First-principles data

trigonal HfZrPtTe₆ (P3m1, trigonal), neutral Va(Te) (site 3 of 6), calculated in a cell of 36 atoms / DFT (r2SCAN) (remark: doubtful: the average over energy may be far from the value at the Fermi level itself, and can even change the other way) / density of states within about 0.4 eV of the Fermi level 0.320 states/eV per atom
MgV2O4 (I41/amd), Fe substituting for V, 1 in 8 / DFT (PBEsol) / density of states within about 0.4 eV of the Fermi level 0.633 states/eV per atom / spin polarisation near the Fermi level -6.73 % / net spin moment of the cell 2.485 μB / largest spin moment on one atom 3.468 μB
hexagonal SrNi₂Zn₃ (P6/mmm, hexagonal), Ag(Ni), 1/12 substitution / DFT (r2SCAN) / density of states within about 0.4 eV of the Fermi level 0.486 states/eV per atom
Sn4Si3Ge5 (Cm) / DFT (r2SCAN) / density of states within about 0.4 eV of the Fermi level 0.079 states/eV per atom
rhombohedral Mo₃S₃I (R3̄, rhombohedral), neutral Va(Mo), calculated in a cell of 28 atoms / r²SCAN+SOC / density of states within about 0.4 eV of the Fermi level 0.399 states/eV per atom
rhombohedral Sc₈As₃Te₃Se (R3̄m, rhombohedral) / mBEEF / density of states within about 0.4 eV of the Fermi level 0.524 states/eV per atom
RhZnBi4 (P4/mmm) / DFT (PBEsol) (remark: doubtful) / density of states within about 0.4 eV of the Fermi level 0.379 states/eV per atom
trigonal Ru₂Ni₅Ge₂Si₂ (P3m1, trigonal), neutral Ru(Si) (11-fold site), calculated in a cell of 33 atoms / v2-sregTM / density of states within about 0.4 eV of the Fermi level 0.695 states/eV per atom